Ca-doped polar orthorhombic Hf₀.₅Zr₀.₅O₂ (Pca2₁) with Ca on 6.25% of cation sites and charge-compensating vacancies on 3.12% of O sites, uniform cation-plane-crossing switching path through Pbcm (oxygen crosses), (001) film, ε_biax = -2%, one quasirandom Hf₁₅Zr₁₅Ca₂O₆₂ cell by r²SCAN+rVV10 (remark: this method missed its lab check; real films switch at far lower fields) -> homogeneous-switching coercive field from the path's steepest slope, forward 19.7 MV/cm, backward-switching intrinsic E_c, from the steepest gradient of the energy–polarization path 19.5 MV/cm
wurtzite Al0.75Sc0.25N with As on 8.33% of the anion sites, stress-free, one quasi-random Al36Sc12N44As4 cell, uniform polarization reversal through the layered hexagonal structure by DFT-LDA (remark: the same calculation in r2SCAN+rVV10 missed its lab check; real films switch at far lower fields) -> homogeneous-switching coercive field from the path's steepest slope, forward 21.4 MV/cm, backward-switching intrinsic E_c, from the steepest gradient of the energy–polarization path 19.9 MV/cm
polar orthorhombic (Pca21) Hf₀.₅Zr₀.₅O₂ with Y on 6.25% of the cation sites and Ta on 6.25% of the cation sites, biaxially strained (-2%) (001) film, single Hf₁₄Zr₁₄Y₂Ta₂O₆₄ SQS, coherent polarization reversal through the tetragonal structure by DFT (PBEsol) (remark: the same calculation in r2SCAN+rVV10 missed its lab check; real films switch at far lower fields) -> homogeneous-switching coercive field from the path's steepest slope, forward 12.8 MV/cm, backward-switching intrinsic E_c, from the steepest gradient of the energy–polarization path 12.5 MV/cm
polar orthorhombic (Pca21) HfO2 with Mg on 6.25% of the cation sites and Nb on 12.5% of the cation sites, stress-free, one quasi-random Hf26Nb4Mg2O64 cell, uniform polarization reversal through the tetragonal structure by r2SCAN meta-GGA (remark: the same calculation in r2SCAN+rVV10 missed its lab check; the tetragonal structure is distorted; real films switch at far lower fields) -> homogeneous-switching coercive field from the path's steepest slope, forward 10.5 MV/cm, backward-switching intrinsic E_c, from the steepest gradient of the energy–polarization path 12.0 MV/cm